Calculated properties

Formula, Symmetry, Theory, Result, experiment
half-Heusler MnCoSb, F-43m, r2SCAN, volumetric mass density 7.84 g/cm³; energy relative to competing phases 48 meV per atom; energy of cohesion 3.64 eV per atom; density of states at the Fermi level 0.68 per eV per atom, -
ScAlO3, R3m, r2SCAN, volumetric mass density 3.84 g/cm³; energy relative to competing phases 49 meV per atom; energy of cohesion 6.76 eV per atom, "ScAlO3 (perovskite, Pnma): density 4.28 g/cm³"
AlTiN2, P4/nmm, r²SCAN+rVV10, volumetric mass density 4.81 g/cm³; energy relative to competing phases 138 meV per atom; energy of cohesion 6.28 eV per atom; density of states at the Fermi level 0.17 per eV per atom, -
neodymium aluminate perovskite, "R-3c, #167", r²SCAN+rVV10, volumetric mass density 6.92 g/cm³; energy relative to competing phases -104 meV per atom, density 7030 kg/m³
Bi2Ti2O7 (bismuth pyrotitanate), "P212121, #19", r²SCAN+U, volumetric mass density 7.28 g/cm³; energy relative to competing phases 13 meV per atom, -
magnesium zinc oxide (MgZn4O5), "Imm2, #44", r2SCAN, volumetric mass density 5.15 g/cm³; energy relative to competing phases 32 meV per atom; energy of cohesion 4.05 eV per atom, -
Ti4BeZn3Cs8O16, "C2, #5", r2SCAN, volumetric mass density 4.84 g/cm³; energy relative to competing phases 15 meV per atom; energy of cohesion 4.88 eV per atom, -
lutetium selenide (LuSe2), "P21/c, #14", vdW-DF-cx, volumetric mass density 8.56 g/cm³; energy relative to competing phases 15 meV per atom; density of states at the Fermi level 0.07 per eV per atom, -
magnesium aluminum zirconium nitride (MgAlZr6N8), "P3m1, #156", PBEsol, volumetric mass density 6.36 g/cm³; energy relative to competing phases 58 meV per atom; density of states at the Fermi level 0.22 per eV per atom, -
CuAu-I ordered InGaAs2, P-4m2, r²SCAN+rVV10, volumetric mass density 5.51 g/cm³; energy relative to competing phases 23 meV per atom; energy of cohesion 3.33 eV per atom, -
AgAlP2S6, P-31c, r²SCAN+rVV10, volumetric mass density 3.18 g/cm³; energy relative to competing phases -13 meV per atom; energy of cohesion 3.78 eV per atom, -
LiPdSb, P63/mmc, r2SCAN, volumetric mass density 7.31 g/cm³; energy relative to competing phases 29 meV per atom; energy of cohesion 3.32 eV per atom; density of states at the Fermi level 0.34 per eV per atom, -
bcc SF6, Im-3m, r²SCAN+rVV10, volumetric mass density 2.62 g/cm³; energy relative to competing phases 13 meV per atom; energy of cohesion 3.10 eV per atom, SF6 (phase not stated): density 2.863 g/cm³ (77.95 K)
full-Heusler SnTiFe2, -, r²SCAN+rVV10, volumetric mass density 8.11 g/cm³; energy relative to competing phases 60 meV per atom; energy of cohesion 4.70 eV per atom; density of states at the Fermi level 0.56 per eV per atom, -
SrCa2LaIr intermetallic, "Cmcm, #63", r2SCAN, volumetric mass density 4.19 g/cm³; energy relative to competing phases -2 meV per atom; energy of cohesion 3.76 eV per atom; density of states at the Fermi level 0.77 per eV per atom, -
Po3Se4, "P2/c, #13", r²SCAN+rVV10, volumetric mass density 7.34 g/cm³; energy relative to competing phases 76 meV per atom; energy of cohesion 2.58 eV per atom; density of states at the Fermi level 0.37 per eV per atom, -
LuZrCdTl5, Pmmm, r2SCAN, volumetric mass density 11.96 g/cm³; energy relative to competing phases 47 meV per atom; energy of cohesion 2.78 eV per atom; density of states at the Fermi level 0.39 per eV per atom, -
Mo16S31, R3m, r²SCAN+rVV10, volumetric mass density 4.90 g/cm³; energy relative to competing phases 33 meV per atom; energy of cohesion 5.02 eV per atom, -
CsTiBO4, F-43m, r2SCAN, volumetric mass density 3.86 g/cm³; energy relative to competing phases 42 meV per atom; energy of cohesion 6.08 eV per atom, -
iron titanium niobium oxide (FeTi2NbO8), "C2/m, #12", r²SCAN+U, volumetric mass density 4.76 g/cm³; energy relative to competing phases 30 meV per atom, -
Sr2HgTaO6, P-1, r²SCAN+D3, volumetric mass density 7.75 g/cm³; energy relative to competing phases 105 meV per atom; density of states at the Fermi level 0.15 per eV per atom, -
CdBi2 intermetallic, "Pnnm, #58", r²SCAN+rVV10, volumetric mass density 9.63 g/cm³; energy relative to competing phases 77 meV per atom; energy of cohesion 2.06 eV per atom; density of states at the Fermi level 0.47 per eV per atom, -
Ca13Zr2Ir2 intermetallic, "I4/mmm, #139", r2SCAN, volumetric mass density 2.88 g/cm³; energy relative to competing phases 11 meV per atom; energy of cohesion 3.32 eV per atom; density of states at the Fermi level 0.66 per eV per atom, -
La3Ti2Ge4N11, P42bc, r2SCAN, volumetric mass density 5.44 g/cm³; energy relative to competing phases 25 meV per atom; energy of cohesion 5.48 eV per atom, -
MgTiNi2Bi2 intermetallic, "I-42d, #122", r2SCAN, volumetric mass density 8.86 g/cm³; energy relative to competing phases 0 meV per atom; energy of cohesion 3.70 eV per atom, -
SrSc2O4, Pnma, r2SCAN, volumetric mass density 4.60 g/cm³; energy relative to competing phases -42 meV per atom; energy of cohesion 6.68 eV per atom, density 4.59 g/cm³
IrSb, P63/mmc, r2SCAN, volumetric mass density 13.34 g/cm³; energy relative to competing phases 95 meV per atom; energy of cohesion 5.07 eV per atom; density of states at the Fermi level 0.45 per eV per atom, -
titanium tungsten oxide (TiW18O38), "C2, #5", r²SCAN+U, volumetric mass density 9.96 g/cm³; density of states at the Fermi level 0.04 per eV per atom, -
Bi2MgSnS5, P3m1, r2SCAN, volumetric mass density 5.40 g/cm³; energy relative to competing phases 70 meV per atom; energy of cohesion 3.35 eV per atom, -
VWO4, Pc, r²SCAN+U+rVV10, volumetric mass density 7.68 g/cm³; energy relative to competing phases 31 meV per atom, -
nickel iron sulfide (Ni2FeS3), "P63/mcm, #193", r2SCAN, volumetric mass density 5.12 g/cm³; energy relative to competing phases 51 meV per atom; energy of cohesion 4.26 eV per atom, -
potassium niobium telluride (KNbTe2), "P-6m2, #187", r²SCAN+rVV10, volumetric mass density 5.77 g/cm³; energy relative to competing phases 32 meV per atom; energy of cohesion 3.97 eV per atom, -